DFT results

- monoclinic hafnium oxide (No. 14), (Li_i–Al_Hf) defect complex, charge +1, spin 1/2, about C1 symmetry, nucleus: Hf with 7 O at 2.05 to 2.23 Å, 2.2 Å from the atom with the most spin: r²SCAN on HSE06 geometries (remark: the isotropic part lacks core polarization) A_iso(¹⁷⁷Hf) -20.2 MHz, axial part (A∥ − A_iso)/2 of the ¹⁷⁷Hf hyperfine tensor 0.86 MHz